Calculated properties

[r²SCAN on HSE06 geometries] Ge, Zn interstitial (Zn_{i}), at the measured lattice, charge +1, spin 1/2, about Td symmetry, nucleus: Ge with 4 Ge at 2.44 to 2.45 Å, 5.02 Å from the atom with the most spin, mean of 4 alike (remark: probably depends on the cell's size; the isotropic part lacks core polarization): ⁷³Ge Fermi contact hyperfine interaction = -34.0 MHz, ⁷³Ge dipolar hyperfine constant T (A∥ = a_iso + 2T) = -2.88 MHz